Crystal  Case  Functional  Remark  Result
gas-phase ligand exchange Ir(acac)(CO)2 + Zn(C2H5)2 → Ir(C2H5)(CO)2 + Zn(C2H5)(acac)  acac: acetylacetonate  PBE0-D3(BJ)//ωB97X-D3(BJ)  not checked against measurements; DFT didn't confirm the whole path; part of the path wasn't followed, so the barrier may be higher  activation enthalpy ΔH‡ at 298 K relative to separated reactants (singlet pathway) 20.1 kJ mol⁻¹
gas-phase reaction Al(CH3CH(CH3)O)(CH3)2 + cyclo[OSiH2OSiH2OSiH2OSiH2] → Al(OSiH2OSiH2OSiH2OSiH2OCH(CH3)2)(CH3)2  second reactant: a molecular model of a siloxane ring of four Si; surface modeled: silica  PW6B95-D3(BJ)//ωB97X-D3(BJ)  not checked against measurements  H(TS) − ΣH(isolated starting reactants) at 298 K for step 2 of 2 on the singlet path -93.8 kJ mol⁻¹
homogeneous gas reaction in which Pt(CH2CHCH2)2 and AlCl3 swap ligands to yield Pt(CH2CHCH2)Cl and Al(CH2CHCH2)Cl2  -  r2SCAN-D4//ωB97X-D3(BJ)  not checked against measurements  H(TS) − ΣH(isolated starting reactants) at 298 K for step 1 of 2 on the singlet path -39.4 kJ mol⁻¹
formation of RuH<sub>2</sub>(CO)<sub>3</sub> from Ru(CO)<sub>3</sub> and H<sub>2</sub> by gas-phase oxidative addition  -  PW6B95-D3(BJ)//ωB97X-D3(BJ)  the same calculation in ωB97M-V missed its lab check on activation energies  H(TS) − ΣH(isolated starting reactants) at 298 K for step 2 of 2 on the singlet path -67.5 kJ mol⁻¹